* the gas-phase reaction InCl2 → InCl + Cl: a collision-limit estimate on PBE0-D3(BJ) (remark: not checked against measurements) upper-bound log10 k(p→∞) at 200 °C, with k in s⁻¹ -5.9, upper-bound log10 k(p→∞) at 300 °C, with k in s⁻¹ -2.2, upper-bound log10 k(p→∞) at 400 °C, with k in s⁻¹ 0.4
* MoOCl(OH) + O⁻ channel of DEA to gaseous MoO₂Cl(OH): r²SCAN-D4//ωB97X-D3(BJ) (remark: not checked against measurements) Eth (thermochemical, 0 K) 5.12 eV
* bare NiSi(010), in the setting Pnma, whose b is the shortest axis, C atom (in C3H10AlN; bonded to 3 H and N; one of 3 alike) of reacted AlH3(NMe3) (split into C3H11AlN (on Ni and Si) and H (on Si)), coverage 0.89 per nm²: RPBE ΔSCF on r²SCAN+rVV10 geometries (remark: not checked against measurements; the thin slab distorts; the surface is metastable, as it has a lower form; other products may be lower; the hole is probably overscreened in this small cell) core-level C 1s binding-energy shift (relative to C bonded to 3 H and N in gaseous AlH3(NMe3), after adding the adsorbate-free surface's work function) -0.59 eV
* gas-phase reaction NH3 + SiCl(OSiH3)3 → HCl + Si(NH2)(OSiH3)3, second reactant: a molecular model of a chloride; surface modeled: silica: transition-state theory with Eckart tunneling on ωB97M-V//ωB97X-D3(BJ) (remark: not checked against measurements) log10 of the per-collision reaction probability at 100 °C in the high-pressure limit -11.2, log10 of the per-collision reaction probability at 200 °C in the high-pressure limit -10.1, log10 of the per-collision reaction probability at 300 °C in the high-pressure limit -9.3, log10 of the per-collision reaction probability at 400 °C in the high-pressure limit -8.7
* Sr in place of Pb at the head-to-tail 90° domain wall on (101) in tetragonal PbTiO3, charge 0, defect at (0, 0, 0) of the non-polar parent's cell, one defect per 89 Å² of wall: r²SCAN+rVV10 (remark: not checked against measurements) defect binding energy at the domain wall, where positive values favour binding 0.044 eV, abs(E_domain 1 − E_domain 2) of the defect 0.000 eV
* methylated amorphous SiO₂ with 2.8 × 10¹⁴ Si-CH₃/cm² and 1.4 × 10¹⁴ OH/cm² (SiOCH model), reaction [C4H12NSi]* + Ru(C6H6)(chd) → [C4H12NSi]Ru(C6H6)* + chd (Ru(C6H6)(chd) = (benzene)(1,3-cyclohexadiene)ruthenium) at a full inhibitor layer of bis(dimethylamino)dimethylsilane (bound by SiMe2(NMe2)2 + H* → SiC4H12N* + C2H7N; 0.7 per nm²), 1.45 nm² of surface per supercell: rev-vdW-DF2//r²SCAN+rVV10 (remark: not checked against measurements; one patch of a glass that a learned potential made; the slab may have a lower form) reaction energy from the separated reactants to the separated products 2.18 eV
* wurtzite GaN co-doped with Ca (16.7% of cation sites) and Hf (16.7% of cation sites), (0001) thin film under -2% biaxial strain, one quasirandom Ga₃₂Ca₈Hf₈N₄₈ supercell, monodomain state: DFT-PBEsol (remark: not checked against measurements) elastic stiffness constant C11 246 GPa, elastic stiffness constant C12 129 GPa, elastic stiffness constant C13 114 GPa, elastic stiffness constant C33 250 GPa, elastic stiffness constant C44 53 GPa
* H-terminated Si(110) except at the reaction site, reaction SiH3CH3(g) → SiH2CH3* + H* (dissociative adsorption; SiH2CH3 goes to the Ge atom and H to the Si atom) at two bonded surface atoms (bare Si and bare Ge), slab model with a 1.25 nm² lateral cell: transition-state theory on HSE06-D3(BJ)//r²SCAN+rVV10 with a ωB97M-V cluster correction (remark: r2SCAN+rVV10 missed its lab check on barriers) base-10 logarithm of the per-site rate (s⁻¹, per free site) of barrier crossing from the gas at 1 Torr and 400 °C 0.8, base-10 logarithm of the per-site rate (s⁻¹, per free site) of barrier crossing from the gas at 1 Torr and 600 °C 1.0, base-10 logarithm of the per-site rate (s⁻¹, per free site) of barrier crossing from the gas at 1 Torr and 800 °C 1.2, base-10 logarithm of the per-site rate (s⁻¹, per free site) of barrier crossing from the gas at 1 Torr and 1000 °C 1.3, log₁₀ of the first-order rate constant for reaction from the adsorbed state, in s⁻¹, at 400 °C 8.0, log₁₀ of the first-order rate constant for reaction from the adsorbed state, in s⁻¹, at 600 °C 9.0
* amorphous In-Ga-Zn oxide (In:Ga:Zn = 3:1:2), In atom (bonded to 4 O at 2.03 to 2.07 Å), defect-free, quenched sample 3: DFT-r2SCAN (remark: such values missed their lab check, which had only other elements; a learned potential made the glass) C_Q (e²qQ/h) of ¹¹⁵In -126 MHz, η (EFG) 0.35
* aqueous [Ga(C2H4N4)(H2O)5]³⁺, octahedral, singlet, ligand bound by 1 ring N, protonated at ring N; ligand, in any protonation state: 3-amino-1,2,4-triazole: ωB97M-V/SMD//B3LYP-D4 with no outer waters q_IAO(Ga) 1.38 e, intrinsic atomic orbital charge on the 3-amino-1,2,4-triazole ligand 0.36 e, average H2O ligand charge (IAO) 0.25 e, most positive H atomic charge (IAO) 0.458 e
* reaction [Pb(H₂O)₆]²⁺ + C₃H₃N₂⁻ ⇌ [Pb(C₃H₄N₂)(OH)(H₂O)₂]⁺ + 3 H₂O in aqueous solution, ligand, in any protonation state: pyrazole: DLPNO-CCSD(T)/CBS//B3LYP-D4 plus ωB97M-V/SMD solvation with no outer waters (remark: the same calculation in ωB97M-V/SMD missed its lab check; the method's mean absolute error on like measurements is 9.5 log units) common logarithm of the equilibrium binding constant at 25 °C 16.3
* elementary step CH₂CHCHCO* + O* → CHCHCHCO* + OH* on Ru(0001): rev-vdW-DF2 r(C···H) of the scissile bond in the transition structure 1.54 Å, forming H-O bond distance at the TS 1.36 Å, absolute value of the transition-state imaginary frequency, frozen slab 1559 cm-1, net charge on the adsorbate at the saddle point (Bader partitioning) -1.56 e, ZPE difference between transition state and initial state -0.21 eV